Compound & Case & Method & Remark & Result \\
\hline
CHC(a) → C2(a) + H(a) on NiAl(110)-Al/Ni & - & optB88-vdW//rev-vdW-DF2 & not checked against measurements & reaction energy relative to isolated adsorbed species, without coadsorbate interactions 0.30 eV \\
an extra Rh atom in amorphous SiO2 & charge 0, mean over cells' lowest sites & r2SCAN+rVV10 on r2SCAN geometries & not checked against measurements; a learned potential made the glass & E_sol vs. bulk Rh 3.81 eV; solution energy (atomic Rh reference) -1.98 eV \\
clean GaAs(110) surface & Cl atom (in ClH2Si; bonded to Si) of reacted SiH2Cl2 (split into ClH2Si (on As) and Cl (on Ga)), at a coverage of 0.74/nm² & HSE06 ΔSCF on r2SCAN+rVV10 geometries & its lab check passed, but had no case like this; other products may be lower & chlorine 2p3/2 ionisation energy referred to the adsorbate-free surface's vacuum level after calibration against a single measured line 204.82 eV \\
aqueous conversion of [NiCl4(H2O)2]²⁻ (octahedral, triplet) to [NiCl4(H2O)]²⁻ (square pyramidal, triplet) & any H2O consumed or released counted as liquid water & ωB97M-V/SMD//B3LYP-D4 with no outer waters & not checked against measurements; a species may have a lower form & standard Gibbs energy change (ΔG°, 25 °C) -5.0 kJ/mol \\
L12 Rh₃Ta & at the r2SCAN equilibrium geometry & PBEsol + Boltzmann transport with a constant mean free path & not checked against measurements & orbital contribution to the transverse MR ratio (3-axis avg., B·λ = 100 T·nm) 0.33 %; orbital contribution to the transverse MR ratio (3-axis avg., B·λ = 1000 T·nm) 21 %; ordinary (orbital) longitudinal magnetoresistance averaged over three axes at a field–mean-free-path product of 100 T nm 0.069 %; ordinary (orbital) longitudinal magnetoresistance averaged over three axes at a field–mean-free-path product of 1000 T nm 1.6 % \\
gas-phase reaction LaCp2(OH) → LaCp2 + OH & - & r2SCAN-D4//PBE0-D3(BJ) & not checked against measurements & ΔH_diss(298 K) of the bond 503.2 kJ/mol \\
the aqueous equilibrium [Ga(H2O)6]³⁺ + C7H5O2⁻ ⇌ [Ga(C7H5O2)(H2O)5]²⁺ + H2O & ligand, in any protonation state: benzoate & ωB97M-V/SMD//B3LYP-D4 with no outer waters & this method missed its lab check; the method's mean absolute error on like measurements is 8.1 log units & log10 K_assoc at T = 25 °C 13.5; standard reaction Gibbs energy at 25 °C -77.2 kJ/mol \\
zinc- and zirconium-codoped wurtzite GaN, with 25% and 25% of cation sites occupied, respectively & zero pressure, single Ga₂₄Zn₁₂Zr₁₂N₄₈ SQS realization, uniform (no nucleation or domain walls) switching through the layered hexagonal structure & r2SCAN+rVV10 & - & average relative displacement of anions and cations on polarization reversal 1.164 Å; path-averaged Z* per anion -2.97 e \\